Calculated properties

Task: estimate the BEEF-vdW result for a (100) slab of Ti3Sn2N5 (space group C2/m, monoclinic) (20.0 Å thin film).
Answer: calculated bandgap 0.00 eV